Computed values

crystal	symmetry	method	formation enthalpy [eV atom⁻¹]
tetragonal Li2SrSnO4	I-42m	r²SCAN	-2.26
tetragonal Y2MgAg2	P4/mbm	r²SCAN	-0.28
Ti3Nb2Ga2	R-3m	r²SCAN	-0.33
monoclinic AgCu2PdCl8	P2/m	r2SCAN+U+rVV10	-0.63
rhombohedral Mn3Sn2Se2	R-3m	r²SCAN	-0.31
triclinic C6H13InO3	P1	r2SCAN+rVV10	-0.37
monoclinic K3GeSe3	C2/m	r2SCAN+rVV10	-1.17
triclinic KMnPO4	P-1	r2SCAN+U	-2.49
cubic SrCa10Ag3	Fm-3m	r²SCAN	-0.11
Cs3Cd2PuBr9	P-3m1	r2SCAN+rVV10	-1.64
monoclinic Y6PtSe5	C2/m	r²SCAN	-1.95
triclinic C9H8O4S	P-1	r2SCAN+rVV10	-0.40